Computed values

Crystal, Space group, Case, Method, Remark, E_ads(H) from RPBE [eV]
N₅Ti₄, I4/m, (001)-oriented surface, RPBE, -, -0.596
Ag₂GeHgSe₄, I-42m, (001)-oriented surface, RPBE, relaxed again to a volume 10% larger than its try's, 0.79